| formula | space group | case | method | remark | result |
|---|---|---|---|---|---|
| PtPd6Ag | Fm-3m | - | HSE06 | - | N(E) within ~0.4 eV of E_F 0.984 states/eV per atom |
| Cd5HgS3Se3 | Cm | neutral selenium vacancy (site 3 of 3), pure-element reservoirs, 36-atom supercell | GAM | doubtful: it includes the strain energy of another functional's geometry | defect formation energy 1.84 eV |
| ScInAl2N4 | C2/m | - | SCAN+rVV10 | - | calculated largest eigenvalue gap in the neighborhood of the Fermi level 2.391 eV; calculated energy gap between occupied and unoccupied states 2.391 eV |
| PdNi2Si2 | P4/mbm | neutral palladium-on-nickel antisite, pure-element reservoirs, 30-atom supercell | LDA | doubtful: it includes the strain energy of another functional's geometry | defect formation energy 0.16 eV |
| BaZnS2 | P42/m | - | MGGAC | - | CBM effective mass 0.44 m0 |
| Pd20Te7 | R-3 | - | HSEsol | - | N(E) within ~0.4 eV of E_F 0.314 states/eV per atom |
| SrZrP2O8 | P-1 | - | vdW-DF3-opt2 | - | calculated largest eigenvalue gap in the neighborhood of the Fermi level 4.322 eV; calculated energy gap between occupied and unoccupied states 4.322 eV |
| BaSr4Zn | P4/mmm | - | r2SCAN | - | a-axis lattice constant 4.075 angstrom; unit cell dimension c 17.37 angstrom; ρ 3.184 g/cm3; nearest-neighbor distance averaged over all atoms 3.747 angstrom; closest atom–atom distance 3.418 angstrom |
| TaSe2 | - | freestanding sheet | BEEF-vdW | - | work function 5.66 eV |
| Sc5CSe4 | I4/m | iodine incorporated on the selenium sublattice, sublattice concentration 1/12 | LDA | doubtful: it includes the strain energy of another functional's geometry | substitutional energy 2.01 eV |
| Zr4N5 | - | (100) slab, ~11 Å thick, outermost N replaced by P | PBEsol | - | nearest-neighbor distance averaged over all atoms 2.117 angstrom; vertical distance between the top and bottom atoms 11.57 angstrom; nearest-neighbor distance between a substituted site and the rest of the film 2.401 angstrom |
| RbMoPO5Cl | P4/nmm | (100) face, 9.7 Å slab | r2SCAN | - | surface energy σ 0.48 J m-2 |
| La2NiCuO6 | - | (11-20) film, about 11 Å thick, with S for the outermost O | r2SCAN | - | work function 6.81 eV |
| NbVMo3 | Cmcm | (010) face, 15.6 Å slab | r2SCAN | - | work function 3.75 eV |
| Ag2BrCl3 | Pm | freestanding sheet, 1 monolayer | HSE06+D3(BJ) | doubtful: it includes the strain energy of another functional's geometry | formation energy -0.22 eV atom⁻¹ |
| Ge7SSe2Te4 | Cm | - | HSE06 | - | calculated largest eigenvalue gap in the neighborhood of the Fermi level 0.700 eV; calculated energy gap between occupied and unoccupied states 0.700 eV |
| TiPd7Cu4 | P-3m1 | - | BEEF-vdW | - | N(E) within ~0.4 eV of E_F 0.635 states/eV per atom |
| Mg2NiGa8 | Cmmm | cadmium incorporated on the gallium sublattice (site 2 of 3), sublattice concentration 1/24 | HSE06 | doubtful: it includes the strain energy of another functional's geometry | substitutional energy 0.14 eV |
| Cd2Zn2S3Te | P3m1 | - | r2SCAN | - | volume 24.7 Å³ per atom |
| NbTi5C6 | P2/m | nitrogen incorporated on the carbon sublattice (site 2 of 4), sublattice concentration 1/24 | HSE06 | - | N(E) within ~0.4 eV of E_F 0.172 states/eV per atom |
| RuRh3Co2 | P3m1 | (11-20) surface, 5.3 Å film | HISS | doubtful: it includes the strain energy of another functional's geometry | surface energy σ 1.95 J m-2 |
| Cu2TeCl6 | R-3 | sheet, 1 layer | r²SCAN+D3(BJ) | - | electron affinity 4.32 eV |
| TaAlSi | - | (0001) slab, roughly 11 angstroms thick | PBEsol | - | N(E) within ~0.2 eV of E_F 0.508 states/eV per atom |
| FeCo3Pd3 | Imm2 | (100) surface, 4.0 Å film | LDA | - | N(E) within ~0.2 eV of E_F 1.263 states/eV per atom; degree of spin polarisation around E_F -74.79 %; largest single-site spin moment (m_max) 3.124 Bohr magnetons |
| Y3NiIn3Si2 | P31m | - | r2SCAN | - | N(E) within ~0.4 eV of E_F 0.458 states/eV per atom |
| Pd4NiIn5 | P4/mmm | (110) surface, 9.1 Å film | r²SCAN+rVV10 | - | N(E) within ~0.2 eV of E_F 0.383 states/eV per atom |
| HfZrCTe | P63mc | neutral C interstitial, 32-atom cell, from the pure elements | PBEsol | - | defect formation energy 2.25 eV |
| Ag2Te2Se | C2/m | (100) face, 13.8 Å slab | PBEsol | - | work function 5.02 eV |
| Ti5Ru6Al | Immm | neutral titanium-on-ruthenium antisite (next to 2 Al and 6 Ti), calculated in a cell of 24 atoms | PBEsol | - | N(E) within ~0.4 eV of E_F 0.543 states/eV per atom |
| Pb2Sn2SeTe3 | R3m | - | r2SCAN | - | a-axis lattice constant 4.494 angstrom; unit cell dimension c 44.45 angstrom |
| UCuGa | P63/mmc | - | PBEsol | - | formation energy -0.06 eV atom⁻¹ |
| VRuTe3 | R-3 | - | PBEsol | - | bulk modulus B 77 GPa |